{"compound": "amorphous indium gallium oxide with an atomic In:Ga ratio of 1:2", "system": "O atom (bonded to 2 In and 1 Ga; 3.18 Å from the defect) at an O vacancy holding one H (charge +1; as H on metal; the missing O was bonded to 1 In and 2 Ga; nearest metals Ga at 1.7 Å, In at 2.2 Å, Ga at 2.4 Å, In at 3.2 Å and Ga at 3.6 Å)", "method": "HSE06 on r2SCAN geometries", "remark": "such values missed their lab check; a learned potential made the glass", "¹⁷O quadrupole coupling C_Q (eQV_zz/h) [MHz]": 5.55}
{"compound": "amorphous gallium zinc oxide with an atomic Ga:Zn ratio of 5:1", "system": "O atom (bonded to 3 Ga; 2.23 Å from the defect) at an O vacancy holding one H (charge +1; as H on metal; the missing O was bonded to 3 Ga; nearest metals Ga at 1.9 Å, Ga at 2.0 Å, Ga at 2.3 Å, Ga at 3.4 Å and Ga at 3.4 Å)", "method": "HSE06 on r2SCAN geometries", "remark": "such values missed their lab check; a learned potential made the glass", "¹⁷O quadrupole coupling C_Q (eQV_zz/h) [MHz]": 5.22}
{"compound": "amorphous InGaZnO_x (In/Ga/Zn molar ratio 1/4/1)", "system": "O atom (bonded to 2 In and 1 Zn; to 2 In, 1 Ga and 1 Zn without the defect; 2.87 Å from the defect) at an O vacancy (charge +2; the missing O was bonded to 2 Ga and 2 Zn; nearest metals Ga at 2.0 Å, Zn at 2.4 Å, Ga at 2.8 Å, Zn at 2.9 Å and Zn at 3.3 Å)", "method": "HSE06 on r2SCAN geometries", "remark": "such values missed their lab check; a learned potential made the glass", "¹⁷O quadrupole coupling C_Q (eQV_zz/h) [MHz]": -2.39}
{"compound": "amorphous indium gallium oxide with an atomic In:Ga ratio of 1:5", "system": "O atom (bonded to 2 In and 1 Ga; 3.44 Å from the defect) at an O vacancy holding one H (charge -1; as H on metal; the missing O was bonded to 1 In and 2 Ga; nearest metals Ga at 1.7 Å, In at 1.8 Å, Ga at 2.2 Å, Ga at 3.2 Å and Ga at 3.3 Å)", "method": "HSE06 on r2SCAN geometries", "remark": "such values missed their lab check; a learned potential made the glass; metals trap two of the electrons, and in HSE06 such forms are almost never as stable as charge +1; the sign means little, as η is near 1", "¹⁷O quadrupole coupling C_Q (eQV_zz/h) [MHz]": 4.22}
{"compound": "amorphous indium gallium oxide with an atomic In:Ga ratio of 1:1", "system": "O atom (bonded to 3 In and 1 Ga at 1.99 to 2.38 Å), sample 8, generated by quenching, no defect introduced", "method": "r²SCAN", "remark": "such values missed their lab check; a learned potential made the glass", "¹⁷O quadrupole coupling C_Q (eQV_zz/h) [MHz]": 1.46, "quadrupolar asymmetry parameter ηQ": 0.60}
{"compound": "amorphous InGaZnO_x (In/Ga/Zn molar ratio 3/2/1)", "system": "O atom (bonded to 1 In and 2 Ga; 2.92 Å from the defect) at an O vacancy holding two H (charge 0; as two H on metals; the missing O was bonded to 1 In and 2 Ga; nearest metals Ga at 2.1 Å, In at 2.1 Å, Ga at 2.4 Å, Ga at 3.2 Å and In at 3.7 Å)", "method": "HSE06 on r2SCAN geometries", "remark": "such values missed their lab check; a learned potential made the glass", "¹⁷O quadrupole coupling C_Q (eQV_zz/h) [MHz]": 5.49}
{"compound": "amorphous indium zinc oxide with an atomic In:Zn ratio of 5:1", "system": "O atom (bonded to 4 In; 2.77 Å from the defect) at interstitial H (charge -1; as H on metal; nearest metals In at 1.8 Å, In at 1.9 Å, In at 3.0 Å, In at 3.5 Å and Zn at 3.6 Å)", "method": "HSE06 on r2SCAN geometries", "remark": "such values missed their lab check; a learned potential made the glass; usually not the lowest form at this charge", "¹⁷O quadrupole coupling C_Q (eQV_zz/h) [MHz]": 1.58}
{"compound": "amorphous gallium zinc oxide with an atomic Ga:Zn ratio of 1:1", "system": "O atom (bonded to 2 Ga and 1 Zn at 1.86 to 2.01 Å), sample 6, generated by quenching, no defect introduced", "method": "HSE06 on r2SCAN geometries", "remark": "such values missed their lab check; a learned potential made the glass", "¹⁷O quadrupole coupling C_Q (eQV_zz/h) [MHz]": 4.94}